{"formula": "gaseous MoOCl4", "case": "name: tetrachlorooxomolybdenum", "xc": "ωB97X-D3(BJ)", "zero-point energy [eV]": 0.249, "lowest harmonic wavenumber [cm-1]": 44, "highest harmonic wavenumber [cm-1]": 1145}